DFT results

[DFT (r2SCAN)] InAlPo2 in I4/mcm: average volume per atom = 33 Å³ per atom
[DFT-PBEsol] β-tungsten(VI) oxide in Pbcn, magnesium substitutional on tungsten, on 1 of 8 sublattice sites (remark: doubtful): energy of substitution = 8.3 eV
[DFT (r2SCAN)] RhZrAs in F-43m, neutral vacant zirconium site, 24-atom supercell: computed maximum gap around the Fermi energy = 0.907 eV, computed energy of the lowest unoccupied state relative to the highest occupied state = 0.000 eV
[DFT (LDA)] VMo3Ga2C2 in P3m1, (11-20) surface, 4.5 Å film (remark: doubtful: the average over energy may be far from the value at the Fermi level itself, and can even change the other way): N(E) within ~0.2 eV of EF = 0.812 states/eV per atom